Calculated properties

When V_In close to the interface of Al2O3 and In-terminated InP(001) (site 0.2 Å inside InP from interface 1, where the upper (001) face of InP, terminated by cations, meets Al2O3, with 3 O and 2 P nearest neighbours) is calculated with HISS (remark: one site in one model; the defect moves or rebonds away from this site; includes a wider rearrangement of the stack; not converged with the cell's size; the same calculation in HSE06 missed its lab check), the (+1/-3) charge transition level above the VBM of InP is 1.42 eV.